[transition-state theory on r2SCAN+rVV10 (no better than guessing on published processes)] bare Ru(0001) versus amorphous HfO2 with 6.7 OH per nm², initial uptake of HfCl4 after the inhibitor trimethylamine (100 Pa; a layer with a one-molecule gap in each cell wherever it stays), precursor at 10 Pa (remark: this method missed its lab check on sticking probabilities; first steps on ideal surfaces, not a film's selectivity; one patch of a glass that a learned potential made; this approach missed its lab check on selectivity; uptake on HfO2 may be too high; uptake on Ru(0001) may be too high): log10 of the relative uptake rate on Ru(0001) versus HfO₂ at 150 °C = 0.0, log10 of the relative uptake rate on Ru(0001) versus HfO₂ at 250 °C = 0.0, log10 of the relative uptake rate on Ru(0001) versus HfO₂ at 350 °C = 0.0